Compound; Space group; Theory; Remark; Result; lab value
beta-Cu2As2O7; -; r²SCAN; has imaginary modes; "most imaginary phonon frequency -101 cm-1; highest phonon frequency 1032 cm-1; highest longitudinal phonon frequency at gamma 1032 cm-1"; -
Ca2SnS3; Immm, #71; r²SCAN; has imaginary modes; "most imaginary phonon frequency -88 cm-1; highest phonon frequency 320 cm-1; highest longitudinal phonon frequency at gamma 320 cm-1"; -
As2S3; R-3m, #166; r2SCAN+rVV10; has imaginary modes; "most imaginary phonon frequency -91 cm-1; highest phonon frequency 343 cm-1"; -
BaSrSnO4; Cmcm, #63; r²SCAN; has imaginary modes; "most imaginary phonon frequency -72 cm-1; highest phonon frequency 753 cm-1; highest longitudinal phonon frequency at gamma 753 cm-1"; -
Gd3ReO7; Cmcm, #63; r²SCAN; has imaginary modes; "most imaginary phonon frequency -81 cm-1; highest phonon frequency 811 cm-1"; -
La4Sn2O; I4/mmm, #139; r²SCAN; has imaginary modes; "most imaginary phonon frequency -49 cm-1; highest phonon frequency 420 cm-1"; -
AgIn(SO4)2; R-3, #148; r²SCAN; has imaginary modes; "most imaginary phonon frequency -25 cm-1; highest phonon frequency 1270 cm-1; highest longitudinal phonon frequency at gamma 1270 cm-1"; -
RbSb4F13; I4/m, #87; r2SCAN+rVV10; has imaginary modes; "most imaginary phonon frequency -122 cm-1; highest phonon frequency 612 cm-1"; -
NbRu; P4/mmm; r²SCAN; has imaginary modes; "most imaginary phonon frequency -103 cm-1; highest phonon frequency 229 cm-1"; -
LiMg4Os2H13; P6_3/mmc, #194; r²SCAN; has imaginary modes; "most imaginary phonon frequency -52 cm-1; highest phonon frequency 2121 cm-1"; -
Sr3Sc2O6; I4/mmm, #139; r²SCAN; has imaginary modes; "most imaginary phonon frequency -70 cm-1; highest phonon frequency 732 cm-1; highest longitudinal phonon frequency at gamma 732 cm-1"; -
CsMoO2F3; Imma, #74; r²SCAN; has imaginary modes; "most imaginary phonon frequency -40 cm-1; highest phonon frequency 1019 cm-1; highest longitudinal phonon frequency at gamma 1018 cm-1"; -
La3WN5; I4/mcm, #140; r²SCAN; has imaginary modes; "most imaginary phonon frequency -152 cm-1; highest phonon frequency 952 cm-1"; -
SrO; Pm-3m, #221; r²SCAN; has imaginary modes; "most imaginary phonon frequency -88 cm-1; highest phonon frequency 461 cm-1; highest longitudinal phonon frequency at gamma 461 cm-1"; SrO (Fm-3m): zone-centre LO phonon = 487 cm⁻¹ (approximate, from high-frequency cut-off, second-order Raman)
HfPd; Pm-3m; r²SCAN; has imaginary modes; "most imaginary phonon frequency -46 cm-1; highest phonon frequency 154 cm-1"; -
MgTiN2; I4_1/amd, #141; r²SCAN; has imaginary modes; most imaginary phonon frequency -163 cm-1; -
AgCuP2O6; C2/c; r²SCAN; has imaginary modes; "most imaginary phonon frequency -28 cm-1; highest phonon frequency 1324 cm-1; highest longitudinal phonon frequency at gamma 1324 cm-1"; -
K3Pr(PO4)2; P21/m; r²SCAN; has imaginary modes; "most imaginary phonon frequency -61 cm-1; highest phonon frequency 1123 cm-1; highest longitudinal phonon frequency at gamma 1123 cm-1"; -
Ba2BiZrO6; P-1; r²SCAN; has imaginary modes; most imaginary phonon frequency -455 cm-1; -
Ba5Ta2O10; Cmc2_1, #36; r²SCAN; has imaginary modes; "most imaginary phonon frequency -75 cm-1; highest phonon frequency 802 cm-1"; -
Ba3AlO5; I4/mcm, #140; r²SCAN; has imaginary modes; most imaginary phonon frequency -184 cm-1; -
SnGe(PO4)2; C2/m, #12; r²SCAN; has imaginary modes; "most imaginary phonon frequency -85 cm-1; highest phonon frequency 1208 cm-1; highest longitudinal phonon frequency at gamma 1202 cm-1"; -
Ba3SrPt2O9; P-3m1, #164; r²SCAN; has imaginary modes; most imaginary phonon frequency -86 cm-1; -
Ba3V2S8; R-3m, #166; r2SCAN+rVV10; has imaginary modes; "most imaginary phonon frequency -35 cm-1; highest phonon frequency 555 cm-1; highest longitudinal phonon frequency at gamma 554 cm-1"; -